According to RPBE on r2SCAN geometries, a neutral Ru vacancy in Ru (P6_3/mmc) (remark: not checked against measurements) has an energy of formation of 2.65 eV.